Task: estimate the r²SCAN result for BaCa$_2$P$_2$ [P-3m1, trigonal].
Answer: shear modulus (Hill average) 24.48 GPa, Young's modulus (Hill average) 61.58 GPa, elastic constant C11 75.38 GPa, elastic constant C12 33.20 GPa and elastic constant C13 27.58 GPa